Calculated properties

## monoclinic ZrS2 (P2_1/c, #14), +1.5% uniaxial strain along [001], other dimensions held
DFT (PBEsol) results
mean distance to the nearest neighbour: 2.524 Å
shortest distance from Zr to its first shell of neighbours: 2.475 Å
longest distance from Zr to its first shell of neighbours: 2.676 Å